| Compound | System | Method | d(Ti-O) of the new bond, product [angstrom] |
|---|---|---|---|
| hydroxylated monoclinic HfO2(-111) with 2.3 terminal and 2.3 bridging OH/nm² | reaction O-H* + TiCl4 → O-TiCl3* + HCl (first ligand exchange), 1.31 nm² cell | r²SCAN+rVV10 | 1.73 |